DFT results

GAM gives a nanosheet of PbSnSSe [Pm] (1 ML) (remark: doubtful) a VBM depth below vacuum of 4.81 eV.